Computed values

formula & symmetry & method & remark & result \\
\hline
Y$_{11}$CuW$_{12}$O$_{48}$ (yttrium copper tungsten oxide) & No. 12 & r²SCAN+U & the magnetic order is undecided & magnetization M 0.06 μB/atom \\
SrLa$_{3}$Al$_{4}$O$_{12}$ (strontium lanthanum aluminum oxide) & No. 123 & DFT (r2SCAN) & - & formation energy with respect to competing phases 20 meV atom⁻¹; total density of states (TDOS) at E$_{F}$ 0.43 per eV per atom \\
BiMg$_{2}$ScO$_{6}$ (bismuth magnesium scandium oxide) & No. 146 & DFT (r2SCAN) & - & incompressibility 146 GPa \\
Y4As2Se3 & P-3m1 & hybrid DFT (HSE06) & - & theoretical bandgap 1.08 eV \\